| formula | case | theory | remark | quadrupole coupling C_Q of ¹¹⁵In [MHz] |
|---|---|---|---|---|
| InGaZnO4 in the amorphous phase | In atom (bonded to 4 O and 1 H; to 5 O without the defect; 1.96 Å from the defect) at interstitial H (charge -1; as H on metal; nearest metals Zn at 1.6 Å, In at 2.0 Å, Zn at 2.5 Å, Zn at 2.5 Å and Ga at 3.0 Å) | HSE06 on r²SCAN geometries | such values missed their lab check, which had only other elements; a learned potential made the glass; usually not the lowest form at this charge | 272 |